Relaxed structures from a DFT study of these cases:
- a P vacancy with added H near the interface of Al2O3 on In-terminated InP(001)
- a P vacancy near the interface of Al2O3 on In-terminated InP(001)

They can include metastable forms and reference structures, such as a clean host or a free molecule. Learned potentials proposed many of the starting structures, and made any amorphous part.

A periodic cell (Al58H3In56O98P47, charge +2), relaxed in r2SCAN:
262
Lattice="11.8136 0 0 0 11.8136 0 0.3338 0.4991 31.6408" pbc="T T T"
In 0.514 0.131 0.071
O 7.899 10.855 0.125
In 8.973 3.061 0.151
In 2.756 3.32 0.231
In 11.506 6.291 0.17
In 6.063 0.033 0.44
In 8.924 9.225 0.92
In 2.926 9.068 0.977
P 4.514 4.761 1.542
P 7.404 1.779 1.7
P 10.28 4.645 1.695
P 1.541 1.714 1.816
P 1.35 7.4 1.845
P 7.301 7.486 1.757
P 10.648 10.781 1.857
P 4.533 10.623 2.025
In 5.884 3.274 3.132
In 8.958 0.303 3.19
In 11.806 3.186 3.178
In 3.054 6.064 3.216
In 8.832 6.087 3.24
In 0.039 9.102 3.305
In 2.965 0.318 3.375
In 5.959 8.98 3.358
P 4.533 1.768 4.731
P 10.357 1.763 4.749
P 1.532 4.606 4.68
P 7.37 4.634 4.732
P 10.347 7.573 4.703
P 7.493 10.56 4.671
P 4.412 7.572 4.784
P 1.542 10.549 4.787
In 11.868 6.108 6.142
In 5.991 0.212 6.15
In 11.827 0.23 6.181
In 2.99 3.166 6.198
In 8.865 3.192 6.214
In 5.935 6.113 6.219
In 8.912 9.075 6.186
In 2.989 9.086 6.261
P 1.516 1.682 7.676
P 7.423 1.681 7.692
P 4.459 4.632 7.69
P 10.378 4.663 7.667
P 1.494 7.581 7.68
P 7.42 7.612 7.678
P 10.374 10.549 7.679
P 4.502 10.574 7.677
In 3.001 0.214 9.141
In 5.935 3.156 9.144
In 11.839 3.159 9.121
In 2.982 6.109 9.127
In 8.91 6.141 9.136
In 11.826 9.05 9.14
In 8.901 0.204 9.15
In 5.943 9.079 9.151
P 10.387 1.684 10.633
P 1.499 4.647 10.614
P 7.416 4.659 10.614
P 4.471 7.555 10.618
P 1.51 10.526 10.608
P 7.417 10.548 10.637
P 4.46 1.697 10.65
P 10.382 7.576 10.67
In 2.951 8.999 12.039
In 5.971 0.239 12.097
In 2.965 3.189 12.067
In 8.9 3.19 12.055
In 5.956 6.117 12.115
In 11.868 6.081 12.124
In 8.871 9.054 12.094
In 11.846 11.978 12.083
P 4.448 10.483 13.452
P 1.511 1.714 13.571
P 7.444 1.754 13.57
P 4.453 4.609 13.626
P 10.371 4.629 13.636
P 7.452 7.548 13.621
P 1.475 7.596 13.65
P 10.323 10.545 13.565
In 11.488 2.787 14.943
In 5.989 9.149 14.947
In 2.99 11.944 14.893
In 8.947 0.308 15.047
In 3.124 6.234 15.003
In 5.987 3.2 15.097
In 11.615 8.956 15.082
In 8.959 6.131 15.172
P 4.817 1.251 16.321
P 1.332 10.634 16.327
P 7.398 10.665 16.417
P 4.631 7.633 16.55
P 7.489 4.559 16.664
P 10.534 7.376 16.745
P 10.503 1.424 16.775
In 2.893 9.125 17.535
In 8.918 9.059 17.591
In 2.072 5.697 17.842
In 6.42 6.426 17.966
In 3.39 2.028 18.073
In 8.954 2.93 18.099
O 1.514 7.697 18.299
In 6.329 11.989 18.378
O 7.313 8.13 18.64
In 0.871 11.629 18.616
O 1.505 1.839 18.882
O 2.706 10.459 19.145
O 7.819 1.434 19.176
O 4.489 3.324 19.193
H 9.813 4.013 19.196
O 8.549 10.308 19.372
H 11.555 4.415 19.452
O 3.33 5.92 19.637
O 4.266 0.81 19.716
Al 0.777 8.202 19.77
O 5.637 10.346 19.795
O 0.626 4.505 19.875
O 11.17 9.22 19.887
Al 7.114 9.322 19.94
Al 4.634 4.806 20.027
O 6.043 5.862 19.974
Al 1.119 2.741 20.334
Al 3.969 10.946 20.287
O 11.576 11.653 20.325
Al 10.011 10.697 20.362
O 11.726 7.012 20.79
Al 4.428 2.264 20.851
O 2.192 8.316 20.915
Al 7.934 1.434 20.989
O 11.356 2.455 21.013
Al 3.049 6.819 21.127
O 6.245 2.198 21.171
O 2.594 2.939 21.242
O 9.494 0.484 21.361
Al 0.391 5.495 21.427
O 7.085 8.279 21.412
O 4.721 4.027 21.623
Al 6.173 6.733 21.554
Al 10.801 8.398 21.598
O 8.499 3.086 21.724
O 9.466 9.63 21.677
Al 11.316 0.805 21.915
O 3.144 10.641 21.906
O 2.067 5.611 22.033
O 4.492 6.901 22.083
O 7.263 11.947 22.148
Al 10.212 3.255 22.167
Al 6.71 3.68 22.189
O 4.255 1.106 22.35
O 10.844 4.907 22.372
Al 2.09 9.26 22.474
O 1.226 0.935 22.555
Al 3.026 4.085 22.617
O 6.87 5.458 22.573
O 9.741 7.411 22.648
O 0.276 9.123 22.625
Al 8.353 8.62 22.738
Al 5.923 1.039 22.873
Al 2.805 12.063 23.038
Al 8.891 11.525 23.054
O 10.782 11.491 23.289
O 10.948 2.279 23.439
O 6.433 2.672 23.616
Al 10.152 6.044 23.666
O 2.791 8.093 23.667
O 1.554 3.751 23.751
O 4.091 4.76 23.89
O 8.465 10.01 23.917
Al 1.038 2.043 23.997
Al 3.751 6.576 24.025
Al 11.751 10.252 23.993
O 7.54 7.726 24.056
O 1.788 10.382 24.144
O 8.755 1.155 24.159
Al 7.122 6.048 24.289
O 8.85 5.196 24.444
O 6.103 0.421 24.613
O 2.758 1.236 24.551
O 11.656 6.368 24.559
O 5.272 6.886 24.835
Al 7.258 1.743 24.859
Al 1.112 5.121 24.889
Al 10.237 1.639 25.116
Al 2.366 8.983 25.16
Al 8.12 8.963 25.34
O 12.031 1.435 25.426
Al 4.989 4.483 25.389
O 6.712 4.76 25.428
O 2.542 5.998 25.364
O 10.961 9.574 25.4
O 6.327 9.575 25.606
O 9.412 7.592 25.748
Al 8.462 4.142 25.909
Al 11.324 7.783 25.869
O 10.168 3.336 25.959
Al 3.649 1.366 26.094
O 4.582 2.917 26.133
Al 5.375 8.179 26.072
Al 6.043 11.236 26.092
O 7.772 2.521 26.285
O 1.215 8.337 26.307
O 3.687 8.771 26.273
O 9.683 0.475 26.487
O 1.011 4.281 26.451
O 4.521 11.786 26.762
O 8.567 9.732 26.92
Al 10.235 10.533 26.899
Al 0.713 0.983 27.022
O 4.459 5.3 26.972
Al 11.369 3.603 27.249
Al 2.591 5.087 27.161
O 11.081 6.546 27.186
Al 9.311 6.654 27.245
O 6.574 7.437 27.208
O 12.029 11.176 27.228
O 2.355 1.438 27.329
O 8.634 5.055 27.442
O 6.899 12.104 27.414
Al 8.393 1.294 27.618
Al 2.569 8.11 27.684
Al 4.79 3.63 27.899
O 11.492 2.006 28.045
O 1.904 6.452 28.081
Al 5.553 6.316 28.226
Al 7.654 8.864 28.277
O 3.052 3.797 28.375
O 4.16 7.565 28.426
O 10.794 9.428 28.417
O 4.862 2.064 28.63
O 6.146 4.618 28.606
Al 12.071 6.151 28.561
O 6.072 9.676 28.601
Al 5.361 12.158 28.559
O 8.833 7.48 28.669
O 8.572 2.685 28.778
O 11.66 4.446 28.819
O 1.987 9.531 28.805
Al 0.391 10.374 28.77
Al 7.873 4.26 28.914
Al 3.045 1.919 28.967
O 9.199 12.123 29.037
Al 10.635 1.242 29.433
O 3.667 11.945 29.357
Al 5.143 8.544 29.532
Al 10.008 8.405 29.692
O 11.468 7.13 29.808
O 8.463 9.546 29.78
O 6.076 7.075 29.894
O 11.781 11.726 29.885
Al 2.997 10.489 29.955
Al 8.042 11.215 30.017
O 6.436 12.015 30.026
O 1.712 2.163 30.148
Al 0.548 3.509 30.188
O 8.101 4.847 30.611
O 10.894 2.501 30.732
O 4.134 9.338 30.681
H 4.257 3.004 30.854
O 1.272 4.761 31.194
O 10.367 8.44 31.444
O 2.077 10.804 31.409
In 6.773 6.225 31.632

A periodic cell (Al58H3In56O98P47, charge +2), relaxed in r2SCAN:
262
Lattice="11.8136 0 0 0 11.8136 0 0.3338 0.4991 31.6408" pbc="T T T"
In 0.513 0.135 0.063
In 8.976 3.057 0.147
O 7.899 10.859 0.121
In 2.755 3.316 0.229
In 11.511 6.287 0.165
In 6.063 0.035 0.437
In 8.921 9.224 0.908
In 2.924 9.068 0.974
P 4.513 4.757 1.548
P 7.406 1.778 1.702
P 10.281 4.642 1.695
P 1.539 1.711 1.817
P 1.351 7.398 1.846
P 7.301 7.484 1.756
P 10.645 10.778 1.853
P 4.534 10.621 2.025
In 5.884 3.27 3.135
In 8.958 0.297 3.192
In 11.805 3.183 3.18
In 3.052 6.062 3.22
In 8.832 6.084 3.238
In 0.035 9.1 3.302
In 2.963 0.314 3.374
In 5.958 8.976 3.359
P 4.53 1.763 4.735
P 1.529 4.602 4.688
P 7.37 4.631 4.736
P 10.346 7.571 4.706
P 7.491 10.556 4.678
P 10.356 1.759 4.755
P 4.411 7.569 4.791
P 1.539 10.545 4.79
In 11.863 6.106 6.148
In 5.985 0.207 6.156
In 11.826 0.225 6.186
In 2.988 3.159 6.203
In 8.862 3.189 6.219
In 5.934 6.107 6.224
In 8.909 9.068 6.191
In 2.984 9.082 6.265
P 1.516 1.673 7.687
P 7.416 1.679 7.7
P 4.458 4.625 7.698
P 10.368 4.665 7.676
P 1.492 7.574 7.69
P 7.417 7.606 7.688
P 10.374 10.54 7.687
P 4.495 10.57 7.687
In 8.896 0.197 9.149
In 11.839 3.163 9.118
In 2.981 6.1 9.135
In 2.997 0.205 9.16
In 5.93 3.151 9.159
In 8.896 6.133 9.157
In 11.823 9.042 9.151
In 5.933 9.069 9.156
P 10.382 1.689 10.623
P 1.497 4.639 10.625
P 7.395 4.658 10.645
P 4.47 7.541 10.634
P 1.512 10.503 10.631
P 7.408 10.542 10.638
P 4.453 1.695 10.672
P 10.381 7.567 10.688
In 5.968 0.231 12.106
In 2.967 3.198 12.094
In 8.896 3.179 12.057
In 11.874 6.075 12.141
In 2.948 8.963 12.068
In 8.855 9.047 12.093
In 11.846 11.991 12.063
In 5.926 6.106 12.163
P 4.452 10.461 13.457
P 10.287 10.592 13.534
P 1.509 1.7 13.579
P 7.435 1.758 13.577
P 10.39 4.596 13.644
P 7.459 7.535 13.644
P 4.391 4.635 13.693
P 1.488 7.553 13.698
In 2.998 11.934 14.886
In 11.496 2.756 14.973
In 11.61 9.008 14.978
In 5.966 9.112 14.964
In 8.924 0.32 15.072
In 5.968 3.209 15.09
In 3.005 6.137 15.212
In 8.957 6.071 15.161
P 4.84 1.228 16.305
P 1.332 10.617 16.325
P 7.379 10.649 16.414
P 4.614 7.603 16.587
P 7.485 4.551 16.661
P 10.523 7.455 16.662
P 10.485 1.422 16.813
In 2.96 9.179 17.517
In 8.923 9.093 17.609
H 0.553 7.631 17.667
In 6.44 6.423 17.98
In 3.416 1.995 18.057
In 1.938 5.35 18.099
In 8.954 2.946 18.156
O 1.349 7.672 18.284
In 6.335 11.973 18.384
O 7.336 8.129 18.646
In 0.822 11.693 18.577
O 1.522 1.863 18.838
O 2.686 10.444 19.142
O 7.809 1.411 19.173
O 4.435 3.358 19.175
H 9.609 4.036 19.321
O 8.54 10.32 19.383
O 3.375 5.99 19.627
O 4.271 0.808 19.706
O 0.831 4.559 19.804
O 5.625 10.33 19.788
Al 0.778 8.27 19.862
O 11.143 9.228 19.877
Al 7.112 9.319 19.948
Al 4.643 4.825 20.025
O 6.071 5.855 19.981
Al 1.131 2.853 20.253
Al 3.961 10.945 20.284
O 11.581 11.65 20.316
Al 10.005 10.716 20.374
O 11.746 7.041 20.81
Al 4.408 2.27 20.857
O 2.234 8.33 20.893
Al 7.934 1.437 20.985
O 11.398 2.47 20.978
O 6.24 2.206 21.156
Al 3.067 6.818 21.153
O 9.503 0.496 21.349
O 2.6 2.898 21.252
Al 0.42 5.458 21.288
O 7.088 8.282 21.416
O 4.72 4.037 21.611
Al 6.189 6.73 21.561
Al 10.78 8.395 21.612
O 8.505 3.08 21.72
O 9.46 9.637 21.684
Al 11.34 0.829 21.899
O 3.148 10.641 21.901
O 2.078 5.625 22.044
Al 10.237 3.263 22.111
O 4.515 6.908 22.094
O 7.269 11.947 22.14
Al 6.722 3.678 22.179
O 4.269 1.089 22.341
O 10.877 4.911 22.305
Al 2.102 9.269 22.483
O 1.229 0.908 22.573
Al 3.014 4.084 22.606
O 6.888 5.454 22.57
O 9.729 7.408 22.649
O 0.284 9.139 22.593
Al 8.346 8.626 22.749
Al 5.932 1.037 22.87
Al 2.816 12.07 23.035
Al 8.9 11.53 23.051
O 10.783 11.496 23.274
O 10.954 2.283 23.405
O 6.438 2.671 23.606
Al 10.187 6.013 23.61
O 2.794 8.086 23.656
O 1.559 3.749 23.751
O 4.094 4.752 23.883
O 8.462 10.017 23.922
Al 1.044 2.045 23.982
Al 3.754 6.565 24.018
Al 11.757 10.262 23.98
O 7.533 7.731 24.061
O 1.792 10.367 24.141
O 8.759 1.16 24.151
Al 7.159 6.042 24.28
O 8.878 5.201 24.427
O 2.773 1.237 24.547
O 6.113 0.423 24.61
O 11.653 6.367 24.55
O 5.268 6.872 24.842
Al 7.264 1.749 24.854
Al 1.116 5.124 24.873
Al 10.244 1.644 25.096
Al 2.363 8.966 25.157
Al 8.118 8.968 25.347
O 12.035 1.438 25.41
Al 5.002 4.501 25.381
O 6.733 4.763 25.419
O 2.546 6 25.359
O 10.964 9.575 25.383
O 6.325 9.576 25.611
O 9.401 7.609 25.765
O 10.179 3.338 25.946
Al 8.48 4.145 25.899
Al 11.315 7.78 25.858
Al 3.66 1.376 26.088
O 4.596 2.928 26.128
Al 5.375 8.173 26.068
Al 6.048 11.24 26.091
O 7.783 2.526 26.279
O 1.21 8.332 26.304
O 3.686 8.766 26.27
O 1.015 4.289 26.442
O 9.691 0.48 26.475
O 4.528 11.795 26.762
O 8.566 9.747 26.924
Al 10.239 10.537 26.888
Al 0.717 0.988 27.007
O 4.466 5.307 26.972
Al 2.594 5.091 27.15
Al 11.376 3.609 27.24
O 11.079 6.545 27.18
Al 9.31 6.658 27.248
O 6.576 7.442 27.213
O 12.033 11.18 27.217
O 2.359 1.443 27.319
O 8.642 5.055 27.437
O 6.904 12.11 27.412
Al 8.401 1.296 27.609
Al 2.571 8.112 27.683
Al 4.794 3.636 27.892
O 11.499 2.011 28.035
O 1.909 6.453 28.077
Al 5.554 6.32 28.227
Al 7.66 8.87 28.28
O 3.054 3.801 28.366
O 4.162 7.571 28.428
O 10.799 9.431 28.411
O 4.864 2.071 28.627
O 6.153 4.62 28.603
Al 12.074 6.154 28.551
O 6.083 9.68 28.614
Al 5.365 12.167 28.555
O 8.836 7.481 28.675
O 8.585 2.686 28.773
O 11.664 4.449 28.813
O 1.99 9.536 28.8
Al 0.395 10.379 28.759
Al 7.879 4.259 28.907
Al 3.046 1.925 28.957
O 9.203 12.124 29.029
Al 10.638 1.248 29.421
O 3.669 11.951 29.353
Al 5.146 8.547 29.535
Al 10.016 8.408 29.689
O 11.476 7.132 29.803
O 8.475 9.552 29.784
O 6.073 7.073 29.9
O 11.786 11.732 29.876
Al 3 10.494 29.951
Al 8.044 11.22 30.011
O 6.439 12.026 30.023
O 1.718 2.17 30.146
Al 0.551 3.513 30.181
O 8.104 4.843 30.609
O 10.899 2.502 30.727
O 4.135 9.343 30.681
H 4.267 3.007 30.859
O 1.272 4.762 31.195
O 10.373 8.437 31.443
O 2.079 10.809 31.407
In 6.774 6.219 31.632

A periodic cell (Al58H3In56O98P47, charge +2), relaxed in r2SCAN:
262
Lattice="11.8136 0 0 0 11.8136 0 0.3338 0.4991 31.6408" pbc="T T T"
In 0.515 0.147 0.075
O 7.907 10.868 0.127
In 8.964 3.081 0.154
In 2.753 3.338 0.231
In 11.492 6.32 0.166
In 6.067 0.038 0.456
In 8.927 9.245 0.942
In 2.927 9.076 0.976
P 4.523 4.763 1.546
P 7.417 1.782 1.71
P 10.288 4.654 1.694
P 1.555 1.719 1.82
P 1.357 7.402 1.843
P 7.312 7.492 1.767
P 10.663 10.787 1.87
P 4.542 10.617 2.034
In 5.895 3.275 3.14
In 8.972 0.305 3.207
In 11.816 3.189 3.18
In 3.06 6.061 3.221
In 8.842 6.085 3.248
In 0.053 9.099 3.316
In 2.976 0.317 3.381
In 5.969 8.976 3.372
P 4.554 1.754 4.738
P 1.549 4.594 4.689
P 7.391 4.622 4.741
P 10.368 7.56 4.712
P 7.516 10.546 4.681
P 10.383 1.758 4.76
P 4.43 7.556 4.793
P 1.566 10.537 4.795
In 6.013 0.194 6.161
In 11.854 0.217 6.192
In 3.009 3.147 6.207
In 8.887 3.18 6.227
In 0.072 6.092 6.157
In 5.956 6.096 6.232
In 8.934 9.056 6.199
In 3.012 9.07 6.272
P 1.553 1.651 7.693
P 7.454 1.655 7.7
P 4.486 4.604 7.697
P 10.404 4.638 7.687
P 1.526 7.553 7.69
P 7.451 7.583 7.693
P 4.538 10.543 7.69
P 10.411 10.522 7.686
In 11.873 3.13 9.134
In 3.01 6.074 9.14
In 3.043 0.177 9.162
In 8.937 0.173 9.154
In 5.961 3.123 9.152
In 8.933 6.109 9.164
In 5.972 9.04 9.172
In 11.866 9.026 9.152
P 10.434 1.636 10.641
P 1.539 4.604 10.631
P 7.432 4.616 10.633
P 4.507 7.502 10.636
P 1.576 10.466 10.631
P 7.46 10.512 10.643
P 4.503 1.66 10.672
P 10.43 7.545 10.677
In 8.929 3.136 12.047
In 6.022 0.198 12.111
In 3.013 3.155 12.095
In 11.924 6.06 12.138
In 2.994 8.917 12.089
In 8.919 9.021 12.099
In 11.915 11.935 12.081
In 5.953 6.046 12.158
P 4.509 10.429 13.462
P 1.566 1.665 13.598
P 7.507 1.699 13.597
P 10.395 4.594 13.6
P 7.499 7.488 13.594
P 10.42 10.485 13.562
P 4.444 4.561 13.7
P 1.56 7.489 13.711
In 11.538 2.796 14.918
In 6.037 9.056 14.937
In 3.05 11.877 14.908
In 9.076 0.268 15.028
In 6.007 3.128 15.108
In 11.687 8.865 15.085
In 3.026 6.019 15.245
In 8.974 6.065 15.152
P 4.939 1.102 16.341
P 7.64 10.476 16.335
P 1.384 10.573 16.334
P 4.682 7.555 16.527
P 7.491 4.529 16.648
P 10.613 7.224 16.707
P 10.554 1.495 16.807
In 2.933 8.992 17.506
In 9.126 8.943 17.71
In 1.835 5.539 18.017
In 6.461 6.412 17.967
In 3.481 1.878 18.07
H 0.702 2.034 18.058
In 8.968 2.99 18.136
In 6.67 11.801 18.242
O 1.512 7.616 18.297
O 7.393 8.105 18.659
In 0.794 11.204 18.721
O 1.401 1.966 18.75
O 7.838 1.431 19.17
O 4.391 3.303 19.183
O 2.735 10.298 19.154
H 9.607 4.044 19.345
O 11.302 9.482 19.322
O 8.506 10.362 19.383
O 3.339 5.946 19.606
Al 0.721 8.256 19.68
O 3.949 0.822 19.831
O 0.721 4.639 19.759
O 5.653 10.392 19.753
Al 7.1 9.312 19.922
Al 4.6 4.795 19.986
O 6.032 5.834 19.966
Al 1.044 2.961 20.255
Al 3.95 10.929 20.275
Al 10.006 10.739 20.361
O 11.597 11.657 20.44
O 11.586 7.153 20.724
Al 4.31 2.266 20.886
O 2.094 8.31 20.912
Al 7.878 1.445 20.98
O 11.34 2.488 20.969
Al 3.003 6.827 21.086
O 6.171 2.2 21.153
O 2.502 2.949 21.231
Al 0.321 5.546 21.229
O 9.455 0.463 21.369
O 7.055 8.278 21.397
Al 6.123 6.728 21.534
O 9.573 9.45 21.505
O 4.649 4.043 21.6
O 8.452 3.085 21.714
Al 10.83 8.295 21.851
O 3.145 10.633 21.913
Al 11.317 0.864 21.952
O 1.976 5.668 22.003
Al 10.185 3.29 22.1
O 4.444 6.937 22.055
Al 6.657 3.69 22.164
O 7.228 11.987 22.175
O 10.825 4.95 22.291
O 4.208 1.131 22.405
Al 2.1 9.263 22.464
O 1.204 0.928 22.619
Al 2.947 4.137 22.58
O 6.827 5.469 22.565
Al 8.33 8.597 22.697
O 0.288 9.161 22.677
O 9.71 7.38 22.788
Al 5.879 1.072 22.888
Al 8.852 11.613 23.086
Al 2.78 12.051 23.078
O 10.74 11.519 23.308
O 10.908 2.308 23.397
O 6.39 2.706 23.609
Al 10.161 5.965 23.692
O 2.777 8.125 23.675
O 1.535 3.776 23.76
O 8.48 10.011 23.812
O 4.045 4.792 23.862
Al 1.06 2.068 24.015
Al 3.724 6.602 24.009
O 7.505 7.75 24.042
Al 11.763 10.334 24.031
O 8.717 1.214 24.183
O 1.801 10.432 24.162
Al 7.095 6.066 24.276
O 8.817 5.182 24.44
O 6.082 0.457 24.631
O 2.739 1.252 24.587
O 11.643 6.365 24.571
O 5.249 6.907 24.815
Al 7.209 1.799 24.871
Al 1.113 5.14 24.892
Al 10.217 1.691 25.112
Al 2.362 9.015 25.168
Al 8.12 8.991 25.298
O 12.005 1.484 25.423
Al 4.948 4.52 25.37
O 6.677 4.789 25.425
O 2.532 6.03 25.369
O 10.947 9.606 25.397
O 6.326 9.609 25.574
O 9.393 7.621 25.745
Al 8.427 4.168 25.923
Al 11.305 7.809 25.868
O 10.147 3.375 25.964
Al 5.372 8.208 26.043
Al 3.642 1.391 26.113
O 4.565 2.949 26.126
Al 6.035 11.26 26.106
O 7.739 2.557 26.302
O 1.201 8.367 26.301
O 3.685 8.794 26.275
O 9.671 0.514 26.482
O 1.002 4.306 26.458
O 4.513 11.807 26.777
O 8.551 9.772 26.883
Al 10.22 10.571 26.896
Al 0.702 1.022 27.018
O 4.441 5.33 26.969
Al 2.578 5.115 27.171
O 11.062 6.574 27.185
Al 9.29 6.685 27.241
O 6.553 7.469 27.194
O 12.019 11.211 27.215
O 2.343 1.465 27.342
Al 11.354 3.636 27.254
O 8.609 5.09 27.445
O 6.894 12.129 27.424
Al 8.381 1.327 27.624
Al 2.562 8.135 27.688
Al 4.78 3.66 27.892
O 11.48 2.038 28.045
O 1.886 6.482 28.081
Al 5.537 6.348 28.221
Al 7.638 8.905 28.253
O 3.045 3.826 28.38
O 4.142 7.586 28.439
O 10.78 9.465 28.406
O 4.855 2.09 28.619
O 6.13 4.651 28.607
Al 12.053 6.181 28.56
O 6.05 9.709 28.574
Al 5.355 12.182 28.57
O 8.815 7.52 28.657
O 8.553 2.718 28.781
O 11.646 4.476 28.824
O 1.981 9.562 28.798
Al 0.385 10.403 28.757
Al 7.855 4.291 28.921
Al 3.039 1.95 28.977
O 9.198 12.157 29.038
Al 10.638 1.267 29.437
O 3.661 11.977 29.372
Al 5.137 8.575 29.524
Al 9.988 8.442 29.683
O 11.452 7.164 29.803
O 8.446 9.584 29.753
O 6.077 7.11 29.888
O 11.784 11.75 29.88
Al 2.99 10.516 29.957
Al 8.043 11.248 30.02
O 6.433 12.04 30.036
O 1.7 2.188 30.151
Al 0.539 3.537 30.193
O 8.092 4.873 30.616
O 10.887 2.526 30.734
O 4.134 9.369 30.676
H 4.242 3.021 30.841
O 1.27 4.785 31.197
O 10.349 8.472 31.434
O 2.071 10.816 31.415
In 6.765 6.256 31.631
